We ran r²SCAN on HfZrCTe (space group P63mc) and found that its R at λ = 450 nm is 35 %, its R at λ = 550 nm is 42 %, its R at λ = 633 nm is 49 % and its R at λ = 650 nm is 51 %.

We ran r²SCAN on CaAg$_7$Zn$_5$ (space group Imm2, orthorhombic) and found that its R at λ = 450 nm is 76 %, its R at λ = 550 nm is 79 %, its R at λ = 633 nm is 82 % and its R at λ = 650 nm is 82 %.

When BaAg6P2 (space group P4/mmm) is calculated with r²SCAN, the R at λ = 450 nm is 44 %, the R at λ = 550 nm is 43 %, the R at λ = 633 nm is 41 % and the R at λ = 650 nm is 42 %.

When ScNiRuSn (space group F-43m) is calculated with r²SCAN, the R at λ = 450 nm is 50 %, the R at λ = 550 nm is 46 %, the R at λ = 633 nm is 47 % and the R at λ = 650 nm is 47 %.

When Pt$_4$GaSb (space group P4/mmm, tetragonal) is calculated with r²SCAN, the R at λ = 450 nm is 55 %, the R at λ = 550 nm is 60 %, the R at λ = 633 nm is 61 % and the R at λ = 650 nm is 61 %.

When TiPt$_3$Al$_2$ (space group P$\bar{3}$m1, trigonal) is calculated with r²SCAN, the R at λ = 450 nm is 42 %, the R at λ = 550 nm is 52 %, the R at λ = 633 nm is 57 % and the R at λ = 650 nm is 57 %.

We ran r²SCAN on CsTlPb (space group Cm, monoclinic) and found that its R at λ = 450 nm is 43 %, its R at λ = 550 nm is 46 %, its R at λ = 633 nm is 45 % and its R at λ = 650 nm is 44 %.

We ran r²SCAN on Ni$_3$Pd$_3$Ge$_2$Si (space group P$\bar{6}$2m, hexagonal) and found that its R at λ = 450 nm is 51 %, its R at λ = 550 nm is 52 %, its R at λ = 633 nm is 54 % and its R at λ = 650 nm is 54 %.

We ran r²SCAN on jacutingaite (HgPt$_2$Se$_3$) and found that its R at λ = 450 nm is 44 %, its R at λ = 550 nm is 48 %, its R at λ = 633 nm is 48 % and its R at λ = 650 nm is 46 %.

We ran r²SCAN on BaNi$_2$Ir (space group R3m, rhombohedral) and found that its R at λ = 450 nm is 53 %, its R at λ = 550 nm is 57 %, its R at λ = 633 nm is 60 % and its R at λ = 650 nm is 60 %.

When ScTeSe$_4$ (space group C2/m, monoclinic) is calculated with r²SCAN+rVV10, the R at λ = 450 nm is 41 %, the R at λ = 550 nm is 37 %, the R at λ = 633 nm is 35 % and the R at λ = 650 nm is 33 %.

We ran r²SCAN on MgHfNiCu (space group F-43m) and found that its R at λ = 450 nm is 42 %, its R at λ = 550 nm is 44 %, its R at λ = 633 nm is 43 % and its R at λ = 650 nm is 43 %.

We ran r²SCAN on La$_2$GaGe (space group Amm2, orthorhombic) and found that its R at λ = 450 nm is 50 %, its R at λ = 550 nm is 48 %, its R at λ = 633 nm is 48 % and its R at λ = 650 nm is 48 %.

When Ti$_3$NbIn$_2$ (space group P4/mmm, tetragonal) is calculated with r²SCAN, the R at λ = 450 nm is 48 %, the R at λ = 550 nm is 52 %, the R at λ = 633 nm is 54 % and the R at λ = 650 nm is 54 %.

We ran r²SCAN on BaPd$_2$Si (space group Cmcm, orthorhombic) and found that its R at λ = 450 nm is 43 %, its R at λ = 550 nm is 46 %, its R at λ = 633 nm is 49 % and its R at λ = 650 nm is 50 %.

When CuZn2 (space group C2/m) is calculated with r²SCAN, the R at λ = 450 nm is 60 %, the R at λ = 550 nm is 46 %, the R at λ = 633 nm is 70 % and the R at λ = 650 nm is 75 %.

When SrY$_2$Au$_2$ (space group P4/mbm, tetragonal) is calculated with r²SCAN, the R at λ = 450 nm is 51 %, the R at λ = 550 nm is 58 %, the R at λ = 633 nm is 62 % and the R at λ = 650 nm is 63 %.

We ran r²SCAN on HfGa$_2$Al$_3$ (space group P$\bar{4}$m2, tetragonal) and found that its R at λ = 450 nm is 55 %, its R at λ = 550 nm is 60 %, its R at λ = 633 nm is 62 % and its R at λ = 650 nm is 61 %.

When MgPt5Au2 (space group I4/mmm) is calculated with r²SCAN, the R at λ = 450 nm is 64 %, the R at λ = 550 nm is 67 %, the R at λ = 633 nm is 69 % and the R at λ = 650 nm is 69 %.

We ran r²SCAN on La6Ru2RhAu (space group R3) and found that its R at λ = 450 nm is 51 %, its R at λ = 550 nm is 53 %, its R at λ = 633 nm is 52 % and its R at λ = 650 nm is 52 %.

We ran r²SCAN+rVV10 on Ba3Ag2Zn2P4 (space group P-3m1) and found that its R at λ = 450 nm is 38 %, its R at λ = 550 nm is 42 %, its R at λ = 633 nm is 39 % and its R at λ = 650 nm is 38 %.

When L12 Pd$_3$Sn (space group Pm$\bar{3}$m, cubic) is calculated with r²SCAN, the R at λ = 450 nm is 63 %, the R at λ = 550 nm is 68 %, the R at λ = 633 nm is 70 % and the R at λ = 650 nm is 69 %.

When CaYPd$_8$B$_2$ (space group P6/mmm, hexagonal) is calculated with r²SCAN, the R at λ = 450 nm is 54 %, the R at λ = 550 nm is 57 %, the R at λ = 633 nm is 62 % and the R at λ = 650 nm is 62 %.

We ran r²SCAN on YNiCu$_{11}$ (space group C2/m, monoclinic) and found that its R at λ = 450 nm is 57 %, its R at λ = 550 nm is 64 %, its R at λ = 633 nm is 66 % and its R at λ = 650 nm is 67 %.